DFT results

| compound | symmetry | system | method | remark | A_iso(²⁹Si) [MHz] | b(²⁹Si) (A∥ = a + 2b) [MHz] |
|---|---|---|---|---|---|---|
| 4H-silicon carbide | P6₃mc | fluorine incorporated on the carbon sublattice next to antisite carbon on the silicon sublattice, 4H polytype, charge 0, spin 1/2, on the hexagonal site of Si and the quasi-cubic site of C, about Cs symmetry, nucleus: Si with 4 C at 1.87 to 2.00 Å, 3.22 Å from the atom with the most spin | r²SCAN on HSE06 geometries | the isotropic part lacks core polarization | -81.1 | -7.40 |
| alpha-quartz silicon dioxide | - | tin incorporated on the silicon sublattice next to magnesium incorporated on the silicon sublattice, charge -1, spin 1/2, about C1 symmetry, nucleus: Si with 4 O at 1.60 to 1.63 Å, 3.37 Å from the atom with the most spin | PBEsol on HSE06 geometries | HSE06, which gave the structure, may spread the hole too far; the isotropic part lacks core polarization | 14.2 | -1.77 |
| silicon (Si) | - | silicon vacancy next to bismuth at a substitutional site, charge -1, spin 1, about C3v symmetry, nucleus: Si with 3 Si at 2.34 Å and 1 Bi at 2.71 Å, 4.51 Å from the atom with the most spin, mean of 3 alike | PBEsol on HSE06 geometries | the isotropic part lacks core polarization | -10.7 | -2.80 |
| cubic Y2O3 | Ia-3 | Ge on Y's site next to Si on Y's site, charge +1, spin 1/2, on the Y site with 6 O at a mean 2.28 Å and the Y site with 6 O at a mean 2.28 Å, about C1 symmetry, nucleus: Si with 4 O at 1.66 to 1.69 Å, part of the defect, 3.97 Å from the atom with the most spin | r²SCAN on HSE06 geometries | this charge is never the stable one; the isotropic part lacks core polarization | -0.94 | 0.21 |